First-principles data

Compound, Space group, System, Functional, Remark, Result
alpha-quartz SiO2, P3221, "interstitial Na, net spin 0 μB at charge +1 and 1 μB at charge 0", DD-r2SCAN, one charge is never the lowest (negative U); one vibration describes it poorly; such values missed their lab check, "S (q = +1, from the q = 0 geometry) 130; effective harmonic phonon energy of the q = +1 potential energy curve in the +1/0 configuration coordinate diagram 25 meV; effective harmonic phonon energy of the q = 0 potential energy curve in the +1/0 configuration coordinate diagram 29 meV; full width at half maximum of the emission band at 0 K for hole capture at charge 0 0.73 eV"
beta-Si3N4, P63/m, "Rh on Si's site, net spin 3 μB at charge -2 and 2 μB at charge -3, in a metastable form at charge -3", DFT-r2SCAN, a lower electronic state was found; one charge is never the lowest (negative U); one vibration describes it poorly; such values missed their lab check, "S (q = -2, from the q = -3 geometry) 62; effective harmonic phonon energy of the q = -2 potential energy curve in the -2/-3 configuration coordinate diagram 24 meV; S (q = -3, from the q = -2 geometry) 25; effective harmonic phonon energy of the q = -3 potential energy curve in the -2/-3 configuration coordinate diagram 23 meV; full width at half maximum of the emission band at 0 K for hole capture at charge -3 0.49 eV"
monoclinic HfO₂, -, "O-site S (SO), O site with 3 Hf ligands, mean bond length 2.08 Å, net spin moment 0 μB when the charge is +8 and 1 μB when it is +7", HISS, it has rearranged away from the named sites; the same atoms are lower as another defect; one charge is never the lowest (negative U); an unsure charge correction; one vibration describes it poorly; such values missed their lab check, "S (q = +8, from the q = +7 geometry) 94; effective harmonic phonon energy of the q = +8 potential energy curve in the +8/+7 configuration coordinate diagram 33 meV; S (q = +7, from the q = +8 geometry) 76; effective harmonic phonon energy of the q = +7 potential energy curve in the +8/+7 configuration coordinate diagram 34 meV"